BrCsF6 (R-3m, rhombohedral), Br-site Cl, 1/4 substitution
functional: DFT (r2SCAN)
length of lattice vector a: 5.721 angstrom
lattice parameter c: 15.41 angstrom
average bond length at the dopant site (6 nearest neighbors): 1.799 angstrom
relative change in volume per atom: -1.177 %

Ge3Ir4ScSr2 (P-4m2, tetragonal), Ge-site In (4-fold site), 1/12 substitution
functional: DFT (r2SCAN)
length of lattice vector a: 4.203 angstrom
lattice parameter c: 11.00 angstrom
average bond length at the dopant site (4 nearest neighbors): 2.891 angstrom
relative change in volume per atom: 0.519 %

Sn4Ge3Si5 (Pmm2)
functional: DFT (r2SCAN)
length of lattice vector a: 4.116 angstrom
unit cell dimension b: 4.151 angstrom
lattice parameter c: 17.72 angstrom

GaMgPd2 (P6_3/mmc, hexagonal)
functional: DFT (r2SCAN)
length of lattice vector a: 4.256 angstrom
lattice parameter c: 8.432 angstrom

Co11Ir3 (P-6m2, hexagonal), Co-site Au (site 5 of 6), 2.27% Au-doped
functional: DFT (PBEsol)
length of lattice vector a: 2.576 angstrom
lattice parameter c: 28.16 angstrom
average bond length at the dopant site (12 nearest neighbors): 2.561 angstrom
relative change in volume per atom: 1.032 %

Hf4S6Se4Zr (P3m1, trigonal)
functional: r2SCAN+D3(BJ)
length of lattice vector a: 3.686 angstrom
lattice parameter c: 30.03 angstrom

Ag2BiInS4 (Pmn2_1, orthorhombic), In-site Hg, 1/4 substitution
functional: DFT (r2SCAN)
length of lattice vector a: 8.489 angstrom
unit cell dimension b: 7.209 angstrom
lattice parameter c: 6.808 angstrom
average bond length at the dopant site (4 nearest neighbors): 2.574 angstrom
relative change in volume per atom: 1.122 %

P3Pd4SbSr2 (P-4m2, tetragonal)
functional: DFT (r2SCAN)
length of lattice vector a: 4.358 angstrom
lattice parameter c: 10.21 angstrom